DFT results

Compound & Case & Method & Remark & Result \\
\hline
gas-phase reaction Te(NHMe)2 → Te(NHMe) + NHMe & - & a collision-limit estimate on ωB97M(2)//PBE0-D3(BJ) & not checked against measurements & upper bound on log10(k∞/s⁻¹) at 200 °C -3.7; upper bound on log10(k∞/s⁻¹) at 300 °C 0.2; upper bound on log10(k∞/s⁻¹) at 400 °C 3.0 \\
clean Si(111)-2×2 with adatoms & band of the Si-H stretch of SiH bonded to four Si (one mode per cell) at the reacting site after the step BH3(g) → BH2* + H* (at an adatom and the nearest rest atom (bare Si and bare Si)), 1.5 nm² per periodic cell & r²SCAN+rVV10 & not checked against measurements; this method's intensities are noisy on Si and Ge, and weak ones by twofold or more; the product may have lower forms & IR intensity per cell with the field normal to the surface 60 km/mol \\
thermal ALD of NiSi on Ni/Si-terminated NiSi(111) from Ni(PF3)4, then SiH3CH3 & doses: 10 Pa for 2 s then 100 Pa for 10 s, with 5 s purges & a mean-field microkinetic model on RPBE//rev-vdW-DF2 (worse than guessing on published processes) & this model missed its lab check; saturation is unsure, as dense layers rebuild the surface; no growth of NiSi; that may be false, as this functional puts deposition too far uphill & net Ni growth per cycle at 100 °C 0.00 atoms/nm²; net Si growth per cycle at 100 °C 0.00 atoms/nm²; net Ni growth per cycle at 200 °C 0.00 atoms/nm²; net Si growth per cycle at 200 °C 0.00 atoms/nm² \\
single aluminum adatom on the aluminum/nickel-terminated (110) face of CsCl-structured NiAl & ideal bulk termination & RPBE & not checked against measurements & effective formation energy for the stoichiometric composition of the bulk at 300 °C, relative to that bulk 1.16 eV \\
BH3 adsorbed on amorphous SiO2 with 4.1 OH per nm² & coverage 0.69 per nm², intact & RPBE-D3//r²SCAN+rVV10 & the same calculation in r2SCAN+rVV10 missed its lab check; one small patch, and a learned potential made the glass; the surface is metastable, as it has a lower form; at best metastable, as a reacted form is lower in r2SCAN+rVV10 & adsorption energy E_ads, with ½ E(B2H6) as the adsorbate reference 0.17 eV \\
the gas-phase dissociation GaH3(CO) → GaH3 + CO & - & PBE0-D3(BJ)//ωB97X-D3(BJ) & not checked against measurements & bond dissociation energy at 0 K 0.37 eV \\
one N atom replacing one O atom in amorphous In-Ga-Zn oxide (In:Ga:Zn atomic ratio 1:1:2) & site: O, original bond lengths: O–Zn 1.97 and 2.07 Å, O–In 2.13 and 2.29 Å & HISS & a learned potential made the glass; not checked against measurements, and a related check on crystals missed; a single hole may be bound too weakly; one site in one model & donor level (+/0) below Ec 1.46 eV; acceptor level (0/-) below Ec 1.31 eV; donor level (+/0) above Ev 1.88 eV; acceptor level (0/-) above Ev 2.03 eV \\
Si2N2O (amorphous) & reaction Si-N + H2O → Si-OH + H-N of one molecule with one Si-N bond, site-averaged over 3 representative bonds & rev-vdW-DF2 on r²SCAN+rVV10 geometries & barely checked against measurements; a learned potential made the glass; probably about 0.2 eV too low, to judge by coupled cluster on molecules; at some sites the attacked bond doesn't fully break; at some sites it includes the molecule's move from another atom, where it may react more easily & activation energy Ea from the lowest-energy pre-reaction state at the bond 2.34 eV \\